Computed values

Compound, Space group, Method, Plasma frequency [eV], Rms Fermi velocity [×10⁵ m/s], Resistivity times mean free path [×10⁻¹⁶ Ω m²], Lowest plasma frequency [eV], Highest plasma frequency [eV], Resistivity times mean free path along best axis [×10⁻¹⁶ Ω m²]
Dy1 K3 O9 Os2, P-3m1, r²SCAN, 2.75, 3.71, 24.7, 1.06, 3.29, 17.4